DFT results

We ran optB88-vdW on Ni3Sn4(110) [C2/m, #12] (7.6 Å slab) and found that its density of states within about 0.2 eV of the Fermi level is 0.698 states/eV per atom.
We ran DFT-LDA on Y2Sc2InN5 [I4/mmm, #139] (remark: doubtful: the gap is so narrow that the bands may be inverted) and found that its mean electron mass is 0.23 m_e.